DFT results

SrAl(BO3)F2 [P-62c] | an optimally tuned hybrid (PBE-based) | tuned share of exact exchange at short range 37.0 % | spread of the Wannier function that it's tuned on 0.93 Å²
yttrium ruthenium oxide Y₂RuO₆ [#14] | HSE06 | calculated band gap 1.25 eV
tantalum niobium oxide TaNbO₅ [#62], (100) facet | r2SCAN | surface energy 0.67 J/m²
scheelite-type Mo₂NdNaO₈ | HSE06 | lattice thermal conductivity along a at 300 K by the Boltzmann equation in HSE06 2.39 W/(m K) | lattice thermal conductivity along b at 300 K by the Boltzmann equation in HSE06 2.39 W/(m K) | lattice thermal conductivity along c at 300 K by the Boltzmann equation in HSE06 1.91 W/(m K) | free path beyond which half of the heat is carried at 300 K by the Boltzmann equation in HSE06 11.8 nm | mean lattice thermal conductivity with one isotope of each element at 300 K by the Boltzmann equation in HSE06 2.25 W/(m K) | share of the heat-carrying phonons' scattering that is by four-phonon collisions at 300 K by the Boltzmann equation in HSE06 8.5 %